With PBE, we obtain for a two-dimensional crystal of As$_2$SeS$_2$ (both in-plane lattice constants changed by -2%) an average nearest-neighbor distance ⟨d$_{NN}$⟩ of 2.314 angstrom, a thickness excluding van der Waals radii of 2.942 angstrom, a smallest first-neighbour distance of sulfur of 2.278 angstrom and a maximum first-shell bond length around sulfur of 2.303 angstrom.
Calculations on Al$_7$SrCaGe [No. 99] with PBE yield a theoretical E$_g$ of 0.00 eV.